ThK2P2 (space group P-3m1)
functional: r²SCAN+rVV10
energy offset between the first and second valence bands: 0.00 eV

Ba2GeSi3O10 (space group P2_1)
functional: r2SCAN
energy offset between the first and second valence bands: 0.00 eV

Mg2NaKCl6 (space group C2/c)
functional: r²SCAN+rVV10
energy offset between the first and second valence bands: 0.09 eV

La2SrSe4 (space group Cmcm)
functional: r²SCAN+rVV10
energy offset between the first and second valence bands: 0.12 eV

NbOI2Br (space group C2)
functional: r²SCAN+rVV10
energy offset between the first and second valence bands: 0.05 eV

CsNdS4 (space group P4/nbm)
functional: r²SCAN+rVV10
energy offset between the first and second valence bands: 0.70 eV

C19H13BrOS (space group P-1)
functional: r²SCAN+rVV10
energy offset between the first and second valence bands: 0.09 eV

PmBN2 (space group R-3c)
functional: r2SCAN
energy offset between the first and second valence bands: 0.00 eV

NH4CsF2 (space group Pnma)
functional: r2SCAN
energy offset between the first and second valence bands: 0.00 eV

Fr3Sb2Br9 (space group P-3m1)
functional: r²SCAN+rVV10
energy offset between the first and second valence bands: 1.28 eV

POF (space group P2_1)
functional: r²SCAN+rVV10
energy offset between the first and second valence bands: 2.40 eV

PbCaSiO5 (space group C2/c)
functional: r2SCAN
energy offset between the first and second valence bands: 0.14 eV

LaKTe2 (space group R-3m)
functional: r²SCAN+rVV10
energy offset between the first and second valence bands: 0.00 eV

C6H10S2 (space group P2_1/c)
functional: r²SCAN+rVV10
energy offset between the first and second valence bands: 0.00 eV

InNaK2Cl6 (space group P2_1/c)
functional: r²SCAN+rVV10
energy offset between the first and second valence bands: 0.00 eV

K3TlSe2O6 (space group P-3)
functional: r2SCAN
energy offset between the first and second valence bands: 0.95 eV